Computed values

1. gas-phase ion-pair formation e⁻ + SiH3(OEt) → SiH2(OEt)⁺ + H⁻ + e⁻: B2GP-PLYP-D3(BJ)//ωB97X-D3(BJ) (remark: not checked against measurements) thermochemical threshold energy at 0 K 10.15 eV
2. amorphous In-Zn oxide (In:Zn = 1:5), Zn atom (neighbours O at 1.92, 1.95 and 1.96 Å; H at 1.72 Å; nearest metal Zn at 2.84 Å; 1.72 Å from the defect) at interstitial H (charge 0; as H on metal; nearest metals Zn at 1.7 Å, Zn at 1.7 Å, Zn at 2.5 Å, Zn at 2.9 Å and Zn at 3.0 Å): HSE06 on r²SCAN geometries (remark: a learned potential made the glass; the structure isn't a minimum in HSE06; the isotropic part lacks core polarization; this form is never the stable one in HSE06) isotropic ⁶⁷Zn hyperfine coupling -36.0 MHz, principal ⁶⁷Zn hyperfine value (smallest in size) -23.4 MHz, principal ⁶⁷Zn hyperfine value (middle in size) -36.6 MHz, principal ⁶⁷Zn hyperfine value (largest in size) -48.1 MHz
3. β-Si3N4 in P63/m, Al in an interstitial position: r²SCAN with HSE06 band edges (remark: a lower state may be missing; an unsure finite-size correction; a charge may not be stable; the host's gap may be too narrow) transition level above valence band (+3/+2) 1.52 eV, transition level below conduction band (+3/+2) 4.25 eV
4. Si(100)(2×1)-F, one F atop each dimer atom, etch step F2(g) → F (on a further Ge and a further Si) + F (on a further Si), with the surface's Ge-Si parted (the first reaction of F2 near the Si-Ge back bond of (*Ge)SiF3; once the site has reacted with 2 F2; Ge in place of three of the site's Si neighbours), periodic surface cell, 1.18 nm² in area: transition-state theory on RPBE//r²SCAN+rVV10 (remark: r2SCAN+rVV10 missed its lab check on barriers; a lower path may exist; another bond may react more easily; the saddle may be that of another motion) log10 of the rate of crossing the barrier in s⁻¹ (from the gas at 1 Torr, per free site, 25 °C) -5.5, log10 of the rate of crossing the barrier in s⁻¹ (from the gas at 1 Torr, per free site, 250 °C) -1.8, log10 of the rate of crossing the barrier in s⁻¹ (from the gas at 1 Torr, per free site, 600 °C) 0.3
5. Ni(cyclo[CCHCHCHCH])(NO) adsorbed on Ni-terminated δ-Ni2Si(100) (axes b < a < c): rev-vdW-DF2 net Bader charge on the adsorbate -0.73 e, work function change on adsorption (one adsorbate per 1.05 nm²) -0.12 eV, highest harmonic wavenumber of the adsorbate 3088 cm-1
6. cubic C in Fd-3m, C-site Sb at the (111) ISF, charge state +1: PBEsol on rescaled r²SCAN geometries (VASP) (remark: not checked against measurements) segregation energy (on the site nearest the fault plane, negative if bound) -0.756 eV
7. Al on Zr's site in a stack of monoclinic ZrO2(010) between TiN(001) electrodes with 5.5 more O per nm², 3.4 Å from the electrode's outer plane at interface 1, in the monoclinic ZrO2, at a site bonded to 7 O, 9.2×10¹³ per cm²: r2SCAN (remark: one site in one model; the defect moves or rebonds away from this site) number of Bader electrons that the electrode gains from the defect -0.35, length of the Al atom's shortest bond, to O 1.75 Å, Bader charge of the Al atom 2.59 e
8. chd adsorbed on Ru(0001) precovered with 2.9 tmm per nm², 1.02 nm² cell, chd: 1,3-cyclohexadiene, tmm: trimethylenemethane: rev-vdW-DF2 (remark: this method missed its lab check on clean surfaces; it binds differently on the clean surface) change in adsorption energy from the clean surface (positive if weaker) 2.08 eV